Computed values

transition-state theory on rev-vdW-DF2//r²SCAN+rVV10 predicts that the reaction O-SiHMe(OEt)* + H2O → O-SiHMe(OH)* + EtOH (co-reactant's ligand exchange; following O-H* + SiHMe(OEt)2 → O-SiHMe(OEt)* + EtOH; the grafted Si is bonded to one O of the surface) on α-cristobalite SiO$_{2}$(101) surface with 4.9 single silanol groups/nm² (in-plane supercell area of 1.63 nm²) (remark: r2SCAN+rVV10 missed its lab check on barriers; a higher saddle may lie on the way) has a log10 of the gas-surface reaction rate per available site (s⁻¹) at a reactant partial pressure of 1 Torr and 100 °C of -4.9, a log10 of the gas-surface reaction rate per available site (s⁻¹) at a reactant partial pressure of 1 Torr and 200 °C of -3.8, a log10 of the gas-surface reaction rate per available site (s⁻¹) at a reactant partial pressure of 1 Torr and 300 °C of -3.2, a log10 of the gas-surface reaction rate per available site (s⁻¹) at a reactant partial pressure of 1 Torr and 400 °C of -2.7, a log10 k for the surface reaction of the adsorbed reactant (k in s⁻¹, 100 °C) of -2.6 and a log10 k for the surface reaction of the adsorbed reactant (k in s⁻¹, 200 °C) of 0.3.